Simulation summary

rhombohedral ordered ReSTe0.75Se0.25 (R3m), biaxially strained by -0.5% in the (0001) plane by PET-OMat-S (machine-learned potential) -> cell volume per atom 21.0 Å³ per atom
tetragonal CdZr2Al (P4/mmm) by HSE12s -> N(E) within ~0.2 eV of EF 0.490 states/eV per atom, ⟨vF⟩ 6.365 10⁵ m/s
tetragonal Cu2NiSiS4 (I-42m) by r2SCAN meta-GGA (remark: not the ground state) -> E_form -0.54 eV per atom
cubic HfGe (Fm-3m) by r2SCAN meta-GGA -> cell volume per atom 19.8 Å³ per atom
monoclinic Ge6S5Se (C2/m) by HLE17 (remark: doubtful) -> me* 0.19 mₑ
rhombohedral Ba2BN2Cl (R-3m) by DFT (PBEsol) -> compression modulus 45 GPa
hexagonal Re3N (P-6m2) by HISS -> lowest optical phonon frequency at Γ (imaginary shown as negative) 140.9 cm^-1
Al2AsSb (I-42d), +2.4% biaxial strain in the (001) plane by DD-r2SCANH -> computed smallest valence-to-conduction band gap at the same k-point 1.673 eV
hexagonal SrPtO3 (P6322) by AM05 (remark: doubtful) -> me* 1.64 mₑ
monoclinic ordered CrSe0.25S1.75 (Cm) by rVV10 -> compression modulus 52 GPa
zincblende BeSe (F-43m), biaxially strained by -0.5% in the (001) plane by DFT (PBEsol) -> cell volume per atom 16.8 Å³ per atom
rhombohedral ordered KBa0.5Sr0.5I3 (R3), -1.5% biaxial strain parallel to (0001), zero out-of-plane strain by r2SCAN meta-GGA -> static εr 5.6
rhombohedral ordered CdS0.25Se0.5Te0.25 (R3m) by HSE06 hybrid DFT -> computed E_gap 0.84 eV
HgCd2ZnTe4 (I-4) by DFT (PBEsol) -> hole effective mass (harmonic mean over directions) 0.088 mₑ, Hill shear modulus 16.13 GPa, E_Hill 43.08 GPa, elastic constant C11 56.92 GPa, elastic constant C12 37.07 GPa
V3Rh2Pt (P4/mmm) by DFT (PBEsol) (remark: doubtful) -> free-carrier plasma energy in the c direction 5.793 eV
Cu2InGa (P4/mmm) by HSE06 hybrid DFT (remark: doubtful) -> ⟨vF⟩ 10.21 10⁵ m/s